Computed values

## amorphous SiO2 with 4.1 OH per nm², reaction OH* + MeSH → SMe* + H2O (MeSH = methanethiol), 1.45 nm² cell, gas at 10 Pa
transition-state theory on ωB97M-V//r²SCAN+rVV10 results
remark: r2SCAN+rVV10 missed its lab check on sticking probabilities; one patch of a glass that a learned potential made; the reference surface relaxed to a lower form; the slab has a lower form
log10(k_rev/s⁻¹) at 250 °C: 2.5
log10 γ (γ = reaction probability per collision) at 250 °C: -18.0

## B(OH2) + Cl channel of gas-phase BCl(OH2) dissociation
CCSD(T)//ωB97X-D3(BJ) results
remark: not checked against measurements
bond cleavage energy at 0 K: 5.16 eV

## Si2H6 adsorbed on Si(110), with one H on each top Si atom, coverage 0.80 per nm², intact
HSE06-D3//r²SCAN+rVV10 results
remark: not checked against measurements
adsorption energy (negative if bound): -0.34 eV

## F⁻-induced Si–N bond scission in Si(OH)3-NH2 (a cluster representing silicon nitride) in water, 2 further explicit waters, etchant at 1 mol/L, associative path
r²SCAN-D4/SMD//B3LYP-D4 results
remark: this method missed its lab check; in ωB97M-V/SMD it lies below a neighboring minimum, so is no barrier from that side
Gibbs energy ΔG of transition state 3 (hydrogen transfer step) with respect to infinitely separated reactants at 25 °C: 4.3 kJ/mol

## AlN, layered hexagonal, buckling suppressed by constraint, cation-site dopants Zn (16.7%) and Hf (16.7%), stress-free, one quasi-random Al32Zn8Hf8N48 cell
HSE06 on r²SCAN+rVV10 geometries results
remark: this method missed its lab check
calculated E_gap (counting any defect levels): 1.9 eV

## zinc-blende InAs (F-43m), Si on In's site
HSE06 + a hydrogenic model with r²SCAN's band mass results
remark: spin-orbit coupling matters here, and is left out; this method missed its lab check
transition level ε(0/+) measured from the VBM: 0.43 eV
donor ionization energy (0/+): 0.00 eV

## Co adatom on Si-terminated fluorite CoSi2(311), ideal cut, lowest-energy termination
RPBE + transition-state theory with r²SCAN vibrations results
remark: the same calculation in r2SCAN missed its lab check on pure metals' adatoms; its lowest form is Si vacancy plus Si adatom plus Co adatom; the vibrations may not be converged with the k-points; a lower path may exist; the vibrations' electronic state is unsure; this ideal face wouldn't be stable in equilibrium
log10 of the defect diffusivity perpendicular to [0-11] in cm²/s at 300 °C: -19.5
log10 of the mass-transfer surface diffusivity δs·Ds in cm^3/s across [0-11] at 100 °C, stoichiometric composition: -42.9
log10 of the mass-transfer surface diffusivity δs·Ds in cm^3/s across [0-11] at 300 °C, stoichiometric composition: -31.4
log10 of the mass-transfer surface diffusivity δs·Ds in cm^3/s across [0-11] at 400 °C, stoichiometric composition: -28.2

## TiCl2 + O channel of gas-phase TiOCl2 dissociation
ωB97M-V//ωB97X-D3(BJ) results
remark: not checked against measurements; unsure, as CCSD(T) disagrees
bond cleavage energy at 0 K: 6.27 eV